Simulation summary

| Formula | Symmetry | Case | Method | Result |
|---|---|---|---|---|
| CaLaPd | Cmcm | - | DFT-HSE06 | calculated band gap E$_g$ 0.00 eV |
| Ca$_2$NiN$_2$ | C2/m | - | r2SCAN+rVV10 | density of states within about 0.2 eV of the Fermi energy 0.252 states/eV per atom |
| CaCdAsCl | R$\bar{3}$m | - | r2SCAN+D3(BJ) | calculated direct gap E$_g$,dir 1.555 eV |
| LiTl$_2$GaF$_6$ | P$\bar{3}$m1 | - | PET-MAD-S 1.6 (machine-learned potential) | Hill-averaged shear modulus G$_H$ 8.71 GPa; VRH Young's modulus 23.89 GPa; single-crystal elastic constant C11 49.90 GPa; single-crystal elastic constant C12 26.23 GPa; single-crystal elastic constant C13 11.60 GPa; single-crystal elastic constant C33 81.49 GPa |
| InGa$_2$Al$_2$P$_5$ | Imm2 | cell parameters taken from InGa$_2$Al$_2$As$_5$ | DFT-PBEsol | calculated direct gap E$_g$,dir 1.111 eV |
| NbRuZn$_2$ | P4/mmm | - | HISS+SOC | density of states within about 0.2 eV of the Fermi energy 0.428 states/eV per atom; mean Fermi velocity ⟨v$_F$⟩ 6.698 10⁵ m/s |
| MgZnO2 | P-4m2 | -1.5% biaxial strain in the (001) plane | MS2 | average volume per atom 11.7 Å^3/atom |
| Y$_3$Ag$_3$ZrTe$_8$ | R$\bar{3}$m | - | PET-OMAD-S (machine-learned potential) | single-crystal elastic constant C44 10.98 GPa; VRH Poisson's ratio 0.356; v$_L$ (polycrystal) 3.215 km/s; v$_t$ (polycrystal) 1.522 km/s; elastic Debye temperature θ$_D$ 165.9 K |